First-principles data

Q: What does LDA give for layered hexagonal (held flat) AlN with In on 25% of the cation sites (stress-free, one quasi-random Al36In12N48 cell) (remark: not checked against measurements)?
A: The energy relative to the wurtzite phase is 306.1 meV per formula unit.

Q: What does transition-state theory with Eckart tunneling on ωB97M-V//ωB97X-D3(BJ) give for the gas-phase reaction HfCl4 + Si(OH)(NH2)3 → Hf(OSi(NH2)3)Cl3 + HCl (second reactant: a molecular model of a silanol on nitride; surface modeled: silicon nitride) (remark: not checked against measurements; another of the model's groups binds in the highest saddle, which may lie too low; overstated, as the saddle lies below the reactants)?
A: The log10 of the reaction probability per collision (100 °C, high-pressure limit) is -0.1, the log10 of the reaction probability per collision (200 °C, high-pressure limit) is -0.8, the log10 of the reaction probability per collision (300 °C, high-pressure limit) is -1.7 and the log10 of the reaction probability per collision (400 °C, high-pressure limit) is -2.5.

Task: estimate the PBEsol result for vacancy-compensated Hf-doped rocksalt AlN (Hf on 6.25% and vacancies on 2.08% of all cation sites) (fully relaxed Al44Hf3N48 supercell, one special quasi-random structure) (remark: the same calculation in r2SCAN+rVV10 missed its lab check).
Answer: energy relative to the wurtzite phase 151.2 meV per formula unit

Q: What does r2SCAN+rVV10 give for SiF4 adsorbed on a free sheet of graphene (coverage 0.77 per nm², intact)?
A: The shortest nonbonded distance from adsorbate Si to surface C is 3.52 Å and the largest change in Si-F bond length on adsorption is 0.001 Å.

Task: estimate the HISS result for rhenium at the silicon position (ReSi) in 4H-SiC (at the k site of Si, total magnetic moment 1 μ_B for q = +2 and 2 μ_B for q = +1) (remark: such values missed their lab check).
Answer: vertical emission energy if radiative (electron capture at charge +2) 3.05 eV and vertical photoionization energy (hole release from charge +2) 0.63 eV

Task: estimate the r2SCAN on r2SCAN+rVV10 geometries result for a P atom (bonded to 3 H, and to Ta of the surface) of intact adsorbed PH3 on bare, distorted (100) surface of cubic TaN (adsorption density 0.65 nm⁻²) (remark: the thin slab distorts; the surface is metastable, as it has a lower form).
Answer: Bader charge of P (ground state) 1.43 e, Bader charge of P (with the core hole, counting its charge) 0.18 e and adsorbate's gain of Bader electrons with the core hole (which overstates the charge transfer) 0.84

Q: What does PBE0-D3(BJ)//ωB97X-D3(BJ) give for the gas-phase dissociative ionization e⁻ + WCl5(NCMe) → WCl5 + MeCN⁺ + 2 e⁻ (NCMe: acetonitrile) (remark: not checked against measurements)?
A: The thermochemical threshold energy at 0 K is 12.63 eV.

Task: estimate the rev-vdW-DF2 result for *SiCl2 → *SiCl + *Cl over Cu(111) (remark: this method missed its lab check).
Answer: activation barrier from the adsorbed reactant 0.32 eV and energy of the transition state relative to the gas-phase reactant -1.56 eV

Q: What does r²SCAN give for a Zn atom (neighbours O at 1.89, 1.98, 1.99 and 2.04 Å; nearest metal Zn at 2.90 Å; 3.47 Å from the defect) at interstitial H (charge 0; as H on metal; nearest metals Zn at 1.7 Å, Zn at 1.8 Å, Zn at 3.1 Å, Zn at 3.3 Å and Ga at 3.3 Å) in amorphous Ga-Zn oxide (Ga:Zn = 1:5) (remark: a learned potential made the glass; the structure isn't a minimum in HSE06; the isotropic part lacks core polarization; this form is never the stable one in HSE06)?
A: The isotropic ⁶⁷Zn hyperfine coupling is -8.9 MHz, the principal ⁶⁷Zn hyperfine value (smallest in size) is -6.8 MHz, the principal ⁶⁷Zn hyperfine value (middle in size) is -9.2 MHz and the principal ⁶⁷Zn hyperfine value (largest in size) is -10.8 MHz.

Q: What does PBE0-D3(BJ)/SMD//B3LYP-D4 with no outer waters give for the aqueous conversion of [Co(C4H3O6)(H2O)3]⁻ (octahedral, quartet, ligand bound by 1 alcohol O, 1 alcohol OH and 1 carboxyl O, protonated at coordinated alcohol O) to [Co(C4H4O6)(OH)(H2O)4]⁻ (octahedral, quartet, ligand bound by 1 carboxyl O, protonated at alcohol O ×2) (balanced by liquid water; ligand, in any protonation state: L-tartrate) (remark: not checked against measurements)?
A: The standard Gibbs energy change at 25 °C is 17.6 kJ/mol.

Q: What does r2SCAN+rVV10 give for a free-standing (101) film of 8 cation layers cut from polar orthorhombic (Pca21) ZrO2 (polar axis c, with 3 H2O taken up on each face per 37 Å² cell) (remark: not checked against measurements; it may have no barrier to the lower form; only metastable)?
A: The effective coordination number in cation layer 7 (counted from the polarization's positive face) is 6.7 and the effective coordination number in cation layer 8 (counted from the polarization's positive face) is 6.3.

Task: estimate the PBEsol on HSE06 geometries result for an O vacancy with added F (charge +1; 0.3 Å into the amorphous InGaZn4O7 from the interface; nearest its centre are F at 0.0 Å, Ga at 1.9 Å and Hf at 2.1 Å) in a stack of HfO2 on InGaZn4O7 (both amorphous) (remark: atoms' shifts narrowly missed their lab check; one small model of the interface).
Answer: initial-state O 1s binding-energy shift caused by the defect (one atom 2.9 Å from the defect's centre) 0.23 eV, initial-state O 1s binding-energy shift caused by the defect (one atom 3.0 Å from the defect's centre) 0.29 eV, initial-state O 1s binding-energy shift caused by the defect (one atom 3.1 Å from the defect's centre) 0.17 eV, initial-state O 1s binding-energy shift caused by the defect (mean over 2 atoms 3.2 Å from the defect's centre) 0.14 eV, initial-state Zn 2p binding-energy shift caused by the defect (mean over 2 atoms 3.3 Å from the defect's centre) 0.22 eV and initial-state O 1s binding-energy shift caused by the defect (one atom 3.3 Å from the defect's centre) 0.24 eV